Compound; System; Functional; Remark; q_IAO(Co) [e]; Intrinsic atomic orbital charge on the imidazole ligand [e]; IAO charge per coordinated H2O (avg.) [e]; Highest IAO charge on any H atom [e]
aqueous [Co(C3H4N2)(H2O)5]³⁺; "octahedral, singlet, ligand bound by 1 ring N, protonated at ring N; ligand, in any protonation state: imidazole"; ωB97M-V/SMD//B3LYP-D4 with no outer waters; a species may have a lower form; 1.49; 0.37; 0.23; 0.459